Formula  System  Theory  Number of unpaired electrons (nα − nβ) at r = 0.05 Å  Number of unpaired electrons (nα − nβ) at r = 0.07 Å  Number of unpaired electrons (nα − nβ) at r = 0.1 Å  Number of unpaired electrons (nα − nβ) at r = 0.125 Å  Number of unpaired electrons (nα − nβ) at r = 0.15 Å  Number of unpaired electrons (nα − nβ) at r = 0.2 Å
neutral He atom interacting with a neutral Fe atom in vacuum  lowest unrestricted SCF solution located  scalar-relativistic r²SCAN  2  2  2  2  2  2